DFT results

* cubic Y3ScRh4 (space group No. 229): PET-OMat-S (machine-learned potential) ΔHf -0.85 eV atom⁻¹
* Hf3Co3Ge2Si (space group P-6): LAK (remark: doubtful) net spin moment 0.37 Bohr magnetons per atom
* triclinic ordered PtSe0.5Te1.5 (space group No. 2): r²SCAN (remark: doubtful) density of electronic states g(E) within roughly 0.4 eV on either side of the Fermi level 0.308 states/eV per atom
* ZnSiN2 (space group P3m1): PET-OMAD-S (machine-learned potential) shear modulus (VRH average) 93.93 GPa, E_Hill 240.4 GPa, single-crystal elastic constant C11 320.8 GPa, single-crystal elastic constant C12 124.4 GPa, single-crystal elastic constant C13 90.27 GPa, single-crystal elastic constant C33 386.7 GPa